Within r2SCAN, tetragonal LaMgCdGe₂ in I4̄m2, No. 119 is found to have an electrons per atom (filled shells, Ge 4s) of 1.5, a band centre from the Fermi level (filled shells, Ge 4s) of -8.64 eV, an electrons per atom (filled shells, Ge 4p) of 3.4 and a band centre from the Fermi level (filled shells, Ge 4p) of -2.79 eV.
monoclinic Cs₂TlIn₃I₆ in C2/m, No. 12 was studied in r2SCAN+rVV10, where its electrons per atom (filled shells, Cs 5p) equals 6.0, its band centre from the valence band top (filled shells, Cs 5p) equals -8.03 eV, its electrons per atom (filled shells, Tl 6s) equals 2.0, its band centre from the valence band top (filled shells, Tl 6s) equals -4.44 eV, its electrons per atom (filled shells, Tl 6p) equals 0.9 and its electrons per atom (filled shells, In 5s) equals 1.9.